Compound, Symmetry, Case, Functional, Electron mobility μe (full matrix elements) [cm² V⁻¹ s⁻¹], Hole mobility calculated with full matrix elements [cm² V⁻¹ s⁻¹]
rhombohedral lithium samarium sulfide LiSmS2, R-3m, carriers: both, "full matrix elements in PBEsol, on HSE06's bands", 78, 20